Simulation summary

formula, system, method, remark, result
aqueous cleavage of the Si-O bond of Si(OH)2(O⁻)-OSiH3 (a cluster model of SiO2 in an alkali) by water, "microsolvated by 3 additional waters, in pure water, associative channel", ωB97M-V/C-PCM//B3LYP-D4, this method missed its lab check, "Gibbs energy of the reactant complex relative to the separated reactants (25 °C) -30.1 kJ/mol; Gibbs energy of the first transition state relative to the separated reactants (Si-O forms, 25 °C) 19.3 kJ/mol; Gibbs energy of the intermediate relative to the separated reactants (adduct, 25 °C) -8.0 kJ/mol; Gibbs energy of the second transition state relative to the separated reactants (Si-O breaks, 25 °C) 17.8 kJ/mol; Gibbs energy of the product complex relative to the separated reactants (25 °C) -31.7 kJ/mol"
breaking of the silicon-silicon bond in Si(SiH3)2(OH)-SiH3 (a molecular model of silicon) by liquid water, "1 further explicit water, in pure water, direct path with no adduct", r2SCAN-D4/SMD//B3LYP-D4, this method missed its lab check, "Gibbs energy of the reactant complex relative to the separated reactants (25 °C) 8.2 kJ/mol; Gibbs energy of the transition state relative to the separated reactants (Si-O forms, Si-Si breaks and H transfer, 25 °C) 126.5 kJ/mol; Gibbs energy of the product complex relative to the separated reactants (25 °C) -63.5 kJ/mol"
the aqueous cleavage of the Ge-Si bond of GeHF2-SiH3 (a cluster model of SiGe) by F⁻, "3 further explicit waters, etchant at 1 mol/L, associative path", ωB97M-V/C-PCM//B3LYP-D4, this method missed its lab check, "Gibbs energy of the reactant complex relative to the separated reactants (25 °C) 17.8 kJ/mol; Gibbs energy of the first intermediate relative to the separated reactants (adduct, 25 °C) -5.3 kJ/mol; Gibbs energy of the second transition state relative to the separated reactants (Ge-O forms, 25 °C) 44.0 kJ/mol; Gibbs energy of the second intermediate relative to the separated reactants (adduct, 25 °C) 43.3 kJ/mol; Gibbs energy of the third transition state relative to the separated reactants (Ge-Si breaks, 25 °C) 133.7 kJ/mol; Gibbs energy of the third intermediate relative to the separated reactants (with the bond broken and a new group on the center, 25 °C) 119.5 kJ/mol"
aqueous cleavage of the B-O bond of B(OH)2-OPO(OH)2 (a cluster model of borophosphosilicate glass) by water (helped by H3PO4), "with 3 extra explicit water molecules and 1 M etchant, via an associative route", ωB97M-V/SMD//B3LYP-D4, this method missed its lab check, "Gibbs energy of the reactant complex relative to the separated reactants (25 °C) 0.1 kJ/mol; Gibbs energy of the first transition state relative to the separated reactants (B-O forms, 25 °C) 20.3 kJ/mol; Gibbs energy of the first intermediate relative to the separated reactants (adduct, 25 °C) -9.8 kJ/mol; Gibbs energy of the second intermediate relative to the separated reactants (adduct, 25 °C) 2.1 kJ/mol; Gibbs energy of the third transition state relative to the separated reactants (B-O breaks, 25 °C) 21.8 kJ/mol; Gibbs energy of the product complex relative to the separated reactants (25 °C) -21.1 kJ/mol"